DFT results

We ran DD-PBE0 on HSE06 geometries on Sc on Hf's site next to interstitial H in monoclinic HfO2 in P21/c (charge -1, spin 1/2, about C1 symmetry, nucleus: Hf with 7 O at 2.08 to 2.24 Å, 3.34 Å from the atom with the most spin) (remark: this charge is never the stable one) and found that its net spin on the atom (in its Voronoi cell) is 0.115 electrons.
We ran PBEsol on HSE06 geometries on P on Si's site next to vanadium (V, which isn't a vacancy) on Si's site in 4H-SiC in P63mc (4H polytype, charge 0, spin 1, on the quasi-cubic site of Si and the quasi-cubic site of Si, about C1 symmetry, nucleus: Si with 4 C at 1.84 to 1.90 Å, 3.09 Å from the atom with the most spin, mean of 2 alike) and found that its net spin on the atom (in its Voronoi cell) is 0.013 electrons.